Simulation summary

Compound & System & Functional & Remark & Result \\
\hline
amorphous In-Zn oxide (In:Zn = 1:3) & Zn atom (neighbours O at 1.95, 1.98, 2.01 and 2.34 Å; nearest metal Zn at 2.79 Å; 2.11 Å from the defect) at an O vacancy (charge +1; the missing O was bonded to 1 In and 3 Zn; nearest metals In at 1.9 Å, Zn at 2.0 Å, Zn at 2.1 Å, Zn at 2.3 Å and Zn at 3.4 Å) & HSE06 on r²SCAN geometries & a learned potential made the glass; it may ionize in a larger cell; this form is never the stable one in HSE06 & N$_s$↑ − N$_s$↓ in the atom's PAW sphere 0.010 electrons; on-site p spin magnetisation within the PAW radius 0.009 electrons; d component of the site-projected spin magnetisation (PAW sphere) 0.003 electrons \\
low-density non-crystalline InGaZnO$_4$ (mass density 5.24 g/cm³) & In atom (neighbours O at 2.09, 2.10 and 2.15 Å; H at 1.75 Å; nearest metal Ga at 3.05 Å; 1.75 Å from the defect) at an O vacancy holding one H (charge 0; as H on metal; the missing O was bonded to 2 In and 2 Zn; nearest metals In at 2.1 Å, Zn at 2.4 Å, In at 2.4 Å, Zn at 2.6 Å and Ga at 4.1 Å) & HSE06 on r²SCAN geometries & a learned potential made the glass; this form is never the stable one in HSE06 & N$_s$↑ − N$_s$↓ in the atom's PAW sphere 0.030 electrons; on-site p spin magnetisation within the PAW radius 0.018 electrons; d component of the site-projected spin magnetisation (PAW sphere) 0.001 electrons \\
amorphous In-Zn oxide (In:Zn = 2:1) & In atom (neighbours O at 2.05, 2.13, 2.14 and 2.17 Å; H at 1.85 and 2.41 Å; nearest metal Zn at 3.17 Å; 1.85 Å from the defect) at an O vacancy holding two H (charge +1; as two H on metals; the missing O was bonded to 3 In and 1 Zn; nearest metals In at 2.2 Å, In at 2.2 Å, In at 2.5 Å, Zn at 2.6 Å and In at 3.3 Å) & r2SCAN meta-GGA & a learned potential made the glass; the structure isn't a minimum in HSE06; this form is never the stable one in HSE06 & N$_s$↑ − N$_s$↓ in the atom's PAW sphere -0.004 electrons; on-site p spin magnetisation within the PAW radius -0.003 electrons; d component of the site-projected spin magnetisation (PAW sphere) 0.007 electrons \\
amorphous InGaZnO_x (In/Ga/Zn molar ratio 1/4/1) & Ga atom (neighbours O at 1.84, 1.85, 1.89 and 1.95 Å; nearest metal Zn at 3.09 Å; 2.03 Å from the defect) at an O vacancy (charge +1; the missing O was bonded to 3 Ga; nearest metals Ga at 1.8 Å, Ga at 2.0 Å, Ga at 2.2 Å, Ga at 3.1 Å and Zn at 3.1 Å) & HSE06 on r²SCAN geometries & a learned potential made the glass; it may ionize in a larger cell; this form is never the stable one in HSE06 & N$_s$↑ − N$_s$↓ in the atom's PAW sphere 0.008 electrons; on-site p spin magnetisation within the PAW radius 0.005 electrons; d component of the site-projected spin magnetisation (PAW sphere) 0.003 electrons \\
amorphous InGaZnO_x (In/Ga/Zn molar ratio 3/1/1) & In atom (neighbours O at 2.09, 2.16, 2.19 and 2.32 Å; nearest metal Zn at 3.16 Å; 2.14 Å from the defect) with the most spin in its sphere at an O vacancy (charge +1; the missing O was bonded to 1 In and 3 Zn; nearest metals In at 2.1 Å, Zn at 2.2 Å, Zn at 2.5 Å, Zn at 2.7 Å and Zn at 3.3 Å) & HSE06 on r²SCAN geometries & a learned potential made the glass; it may ionize in a larger cell; this form is never the stable one in HSE06 & N$_s$↑ − N$_s$↓ in the atom's PAW sphere 0.149 electrons; on-site p spin magnetisation within the PAW radius 0.046 electrons; d component of the site-projected spin magnetisation (PAW sphere) 0.004 electrons \\
amorphous Ga-Zn mixed oxide with a molar Ga-to-Zn ratio of 1:2 & Ga atom (neighbours O at 1.82, 1.83, 1.87 and 1.90 Å; nearest metal Zn at 3.03 Å; 4.18 Å from the defect) at interstitial H (charge 0; as H on metal; nearest metals Zn at 1.7 Å, Ga at 1.9 Å, Ga at 2.7 Å, Zn at 2.9 Å and Ga at 2.9 Å) & r2SCAN meta-GGA & a learned potential made the glass; the structure isn't a minimum in HSE06; this form is never the stable one in HSE06 & N$_s$↑ − N$_s$↓ in the atom's PAW sphere 0.001 electrons; on-site p spin magnetisation within the PAW radius 0.004 electrons; d component of the site-projected spin magnetisation (PAW sphere) 0.002 electrons \\
am-Ga$_2$O$_3$ & Ga atom (neighbours O at 1.82, 1.85, 1.88 and 1.88 Å; nearest metal Ga at 2.87 Å; 4.81 Å from the defect) at interstitial H (charge 0; as a hydroxyl; nearest metals Ga at 2.1 Å, Ga at 2.4 Å, Ga at 2.6 Å, Ga at 2.9 Å and Ga at 3.4 Å) & HSE06 on r²SCAN geometries & a learned potential made the glass; this form is never the stable one in HSE06 & N$_s$↑ − N$_s$↓ in the atom's PAW sphere 0.002 electrons; on-site p spin magnetisation within the PAW radius 0.003 electrons; d component of the site-projected spin magnetisation (PAW sphere) 0.002 electrons \\
amorphous In-Ga-Zn oxide (In:Ga:Zn = 1:1:4) & Zn atom (neighbours O at 1.93, 1.95 and 1.99 Å; nearest metal Zn at 2.89 Å; 1.93 Å from the defect) at an O vacancy (charge +1; the missing O was bonded to 4 Zn; nearest metals Zn at 1.8 Å, Zn at 1.9 Å, Zn at 2.0 Å, Zn at 2.3 Å and Ga at 3.5 Å) & LAK on r²SCAN geometries & a learned potential made the glass; this form is never the stable one in HSE06 & N$_s$↑ − N$_s$↓ in the atom's PAW sphere 0.020 electrons; on-site p spin magnetisation within the PAW radius 0.035 electrons; d component of the site-projected spin magnetisation (PAW sphere) 0.010 electrons \\
amorphous InGaZnO_x (In/Ga/Zn molar ratio 1/3/2) & In atom (neighbours O at 2.10, 2.12, 2.15, 2.17, 2.25 and 2.32 Å; nearest metal Ga at 2.91 Å; 5.04 Å from the defect) at an O vacancy (charge +1; the missing O was bonded to 1 In, 1 Ga and 1 Zn; nearest metals Zn at 1.7 Å, Ga at 1.9 Å, In at 2.6 Å, Ga at 3.0 Å and Ga at 3.0 Å) & HSE06 on r²SCAN geometries & a learned potential made the glass; this form is never the stable one in HSE06 & N$_s$↑ − N$_s$↓ in the atom's PAW sphere 0.002 electrons; on-site p spin magnetisation within the PAW radius 0.002 electrons; d component of the site-projected spin magnetisation (PAW sphere) 0.001 electrons \\
amorphous Ga-Zn mixed oxide with a molar Ga-to-Zn ratio of 5:1 & Ga atom (neighbours O at 1.86, 1.86, 1.87 and 1.95 Å; nearest metal Ga at 3.05 Å; 4.72 Å from the defect) at an O vacancy (charge +1; the missing O was bonded to 2 Ga and 1 Zn; nearest metals Ga at 1.8 Å, Ga at 2.1 Å, Zn at 2.4 Å, Ga at 2.8 Å and Ga at 3.2 Å) & LAK on r²SCAN geometries & a learned potential made the glass; this form is never the stable one in HSE06 & N$_s$↑ − N$_s$↓ in the atom's PAW sphere 0.010 electrons; on-site p spin magnetisation within the PAW radius 0.005 electrons; d component of the site-projected spin magnetisation (PAW sphere) 0.002 electrons \\
amorphous In-Ga mixed oxide with a molar In-to-Ga ratio of 1:1 & Ga atom (neighbours O at 1.84, 1.95, 2.02 and 2.06 Å; nearest metal Ga at 2.73 Å; 1.74 Å from the defect) with the most spin in its sphere at an O vacancy (charge +1; the missing O was bonded to 1 In and 2 Ga; nearest metals Ga at 1.7 Å, Ga at 1.8 Å, In at 2.5 Å, In at 3.5 Å and In at 3.8 Å) & LAK on r²SCAN geometries & a learned potential made the glass; this form is never the stable one in HSE06 & N$_s$↑ − N$_s$↓ in the atom's PAW sphere 0.071 electrons; on-site p spin magnetisation within the PAW radius 0.083 electrons; d component of the site-projected spin magnetisation (PAW sphere) 0.009 electrons \\
amorphous InGaZnO_x (In/Ga/Zn molar ratio 1/1/2) & Zn atom (neighbours O at 1.85, 1.92 and 2.02 Å; H at 1.65 Å; nearest metal Zn at 2.85 Å; 1.65 Å from the defect) at interstitial H (charge 0; as H on metal; nearest metals Zn at 1.6 Å, Zn at 2.1 Å, Zn at 2.8 Å, Zn at 3.2 Å and In at 3.3 Å) & r2SCAN meta-GGA & a learned potential made the glass; the structure isn't a minimum in HSE06; this form is never the stable one in HSE06 & N$_s$↑ − N$_s$↓ in the atom's PAW sphere 0.001 electrons; on-site p spin magnetisation within the PAW radius 0.017 electrons; d component of the site-projected spin magnetisation (PAW sphere) 0.109 electrons \\
amorphous InGaZnO_x (In/Ga/Zn molar ratio 2/1/1) & In atom (neighbours O at 2.13, 2.15, 2.16, 2.17, 2.21 and 2.56 Å; nearest metal Ga at 3.03 Å; 4.56 Å from the defect) at an O vacancy (charge +1; the missing O was bonded to 1 In, 1 Ga and 1 Zn; nearest metals Ga at 1.6 Å, In at 2.3 Å, Zn at 2.6 Å, Ga at 3.4 Å and Zn at 3.5 Å) & r2SCAN meta-GGA & a learned potential made the glass; this form is never the stable one in HSE06 & N$_s$↑ − N$_s$↓ in the atom's PAW sphere 0.002 electrons; on-site p spin magnetisation within the PAW radius 0.001 electrons; d component of the site-projected spin magnetisation (PAW sphere) 0.000 electrons \\
amorphous InGaZnO_x (In/Ga/Zn molar ratio 2/3/1) & In atom (neighbours O at 2.10, 2.11, 2.14, 2.16, 2.31 and 2.37 Å; nearest metal In at 2.99 Å; 4.02 Å from the defect) at an O vacancy holding one H (charge 0; as H on metal; the missing O was bonded to 2 In, 1 Ga and 1 Zn; nearest metals In at 1.9 Å, In at 2.0 Å, In at 2.6 Å, In at 2.8 Å and Ga at 3.4 Å) & r2SCAN meta-GGA & a learned potential made the glass; this form is never the stable one in HSE06 & N$_s$↑ − N$_s$↓ in the atom's PAW sphere 0.002 electrons; on-site p spin magnetisation within the PAW radius 0.000 electrons; d component of the site-projected spin magnetisation (PAW sphere) 0.000 electrons \\
amorphous In-Ga mixed oxide with a molar In-to-Ga ratio of 2:1 & O atom (neighbours Ga at 1.87 Å (which has 3 O), Ga at 2.08 Å (6 O), In at 2.19 Å (5 O), In at 2.39 Å (6 O); 2.68 Å from the defect) at an O vacancy (charge +1; the missing O was bonded to 2 In and 1 Ga; nearest metals Ga at 1.8 Å, In at 2.2 Å, In at 2.6 Å, In at 3.2 Å and In at 3.4 Å) & LAK on r²SCAN geometries & a learned potential made the glass; it may ionize in a larger cell; this form is never the stable one in HSE06 & N$_s$↑ − N$_s$↓ in the atom's PAW sphere 0.007 electrons; on-site p spin magnetisation within the PAW radius 0.050 electrons \\
amorphous Ga-Zn mixed oxide with a molar Ga-to-Zn ratio of 2:1 & O atom (neighbours Ga at 1.91 Å (which has 4 O), Ga at 1.94 Å (4 O), Ga at 1.96 Å (4 O); 2.22 Å from the defect) at an O vacancy (charge +1; the missing O was bonded to 3 Ga; nearest metals Ga at 1.6 Å, Ga at 1.8 Å, Ga at 1.9 Å, Ga at 3.3 Å and Zn at 3.5 Å) & HSE06 on r²SCAN geometries & a learned potential made the glass; it may ionize in a larger cell; this form is never the stable one in HSE06 & N$_s$↑ − N$_s$↓ in the atom's PAW sphere 0.014 electrons; on-site p spin magnetisation within the PAW radius 0.045 electrons \\
amorphous In-Ga-Zn oxide (In:Ga:Zn = 3:2:1) & O atom (neighbours Ga at 1.89 Å (which has 4 O), Zn at 2.12 Å (4 O), In at 2.12 Å (5 O), In at 2.20 Å (5 O); 2.66 Å from the defect) at interstitial H (charge 0; as H on metal; nearest metals Zn at 1.7 Å, Ga at 2.5 Å, In at 2.8 Å, Ga at 2.9 Å and In at 2.9 Å) & HSE06 on r²SCAN geometries & a learned potential made the glass; this form is never the stable one in HSE06 & N$_s$↑ − N$_s$↓ in the atom's PAW sphere 0.002 electrons; on-site p spin magnetisation within the PAW radius 0.040 electrons \\
amorphous InGaZnO_x (In/Ga/Zn molar ratio 3/1/2) & Zn atom (neighbours O at 1.90, 1.97 and 1.99 Å; nearest metal Ga at 2.68 Å; 1.96 Å from the defect) at an O vacancy (charge +1; the missing O was bonded to 1 In, 1 Ga and 2 Zn; nearest metals Ga at 1.9 Å, Zn at 2.0 Å, Zn at 2.4 Å, In at 2.6 Å and In at 3.4 Å) & HSE06 on r²SCAN geometries & a learned potential made the glass; this form is never the stable one in HSE06 & N$_s$↑ − N$_s$↓ in the atom's PAW sphere 0.043 electrons; on-site p spin magnetisation within the PAW radius 0.053 electrons; d component of the site-projected spin magnetisation (PAW sphere) 0.013 electrons \\
amorphous In-Ga-Zn oxide (In:Ga:Zn = 2:1:2) & O atom (neighbours Zn at 1.98 Å (which has 4 O), In at 2.12 Å (6 O), In at 2.14 Å (3 O); 3.44 Å from the defect) at an O vacancy holding one H (charge 0; as H on metal; the missing O was bonded to 2 In and 1 Ga; nearest metals Ga at 1.6 Å, In at 1.8 Å, In at 3.2 Å, Ga at 3.2 Å and Zn at 3.5 Å) & HSE06 on r²SCAN geometries & a learned potential made the glass; this form is never the stable one in HSE06 & N$_s$↑ − N$_s$↓ in the atom's PAW sphere 0.005 electrons; on-site p spin magnetisation within the PAW radius 0.079 electrons \\
amorphous Ga-Zn mixed oxide with a molar Ga-to-Zn ratio of 1:1 & Ga atom (neighbours O at 1.80, 1.83, 1.91 and 1.96 Å; nearest metal Zn at 2.83 Å; 3.11 Å from the defect) at an O vacancy (charge +1; the missing O was bonded to 1 Ga and 3 Zn; nearest metals Zn at 1.6 Å, Zn at 1.7 Å, Zn at 2.4 Å, Ga at 3.1 Å and Ga at 3.3 Å) & r2SCAN meta-GGA & a learned potential made the glass; this form is never the stable one in HSE06 & N$_s$↑ − N$_s$↓ in the atom's PAW sphere 0.002 electrons; on-site p spin magnetisation within the PAW radius 0.000 electrons; d component of the site-projected spin magnetisation (PAW sphere) 0.000 electrons \\
amorphous InGaZnO_x (In/Ga/Zn molar ratio 1/3/6) & Ga atom (neighbours O at 1.81, 1.81, 1.87 and 1.99 Å; nearest metal Zn at 2.87 Å; 5.68 Å from the defect) at an O vacancy holding one H (charge 0; as H on metal; the missing O was bonded to 1 Ga and 3 Zn; nearest metals Ga at 1.8 Å, Zn at 1.9 Å, Zn at 2.2 Å, Zn at 2.7 Å and Zn at 3.3 Å) & LAK on r²SCAN geometries & a learned potential made the glass; this form is never the stable one in HSE06 & N$_s$↑ − N$_s$↓ in the atom's PAW sphere 0.003 electrons; on-site p spin magnetisation within the PAW radius 0.017 electrons; d component of the site-projected spin magnetisation (PAW sphere) 0.018 electrons \\
amorphous InGaZnO_x (In/Ga/Zn molar ratio 5/1/6) & O atom (neighbours Zn at 1.99 Å (which has 4 O), In at 2.22 Å (6 O), In at 2.22 Å (3 O), In at 2.27 Å (5 O); 3.18 Å from the defect) at an O vacancy (charge +1; the missing O was bonded to 1 In and 3 Zn; nearest metals In at 2.0 Å, Zn at 2.4 Å, Zn at 2.5 Å, Zn at 2.7 Å and Zn at 3.7 Å) & LAK on r²SCAN geometries & a learned potential made the glass; this form is never the stable one in HSE06 & N$_s$↑ − N$_s$↓ in the atom's PAW sphere 0.004 electrons; on-site p spin magnetisation within the PAW radius 0.056 electrons \\
amorphous In-Ga mixed oxide with a molar In-to-Ga ratio of 1:5 & Ga atom (neighbours O at 1.85, 1.88 and 1.90 Å; nearest metal Ga at 3.18 Å; 2.13 Å from the defect) with the most spin in its sphere at interstitial H (charge 0; as a hydroxyl; nearest metals Ga at 2.1 Å, Ga at 2.4 Å, In at 2.7 Å, Ga at 2.7 Å and Ga at 3.3 Å) & LAK on r²SCAN geometries & a learned potential made the glass; this form is never the stable one in HSE06 & N$_s$↑ − N$_s$↓ in the atom's PAW sphere 0.151 electrons; on-site p spin magnetisation within the PAW radius 0.120 electrons; d component of the site-projected spin magnetisation (PAW sphere) 0.008 electrons \\
amorphous In-Ga-Zn oxide (In:Ga:Zn = 1:2:1) & O atom (neighbours Ga at 1.91 Å (which has 4 O), Ga at 1.94 Å (4 O), In at 2.27 Å (6 O), In at 2.32 Å (5 O); 3.5 Å from the defect) at an O vacancy (charge +1; the missing O was bonded to 1 In, 1 Ga and 1 Zn; nearest metals Ga at 1.9 Å, Zn at 2.0 Å, In at 2.6 Å, In at 3.1 Å and Ga at 3.4 Å) & HSE06 on r²SCAN geometries & a learned potential made the glass; this form is never the stable one in HSE06 & N$_s$↑ − N$_s$↓ in the atom's PAW sphere 0.009 electrons; on-site p spin magnetisation within the PAW radius 0.051 electrons \\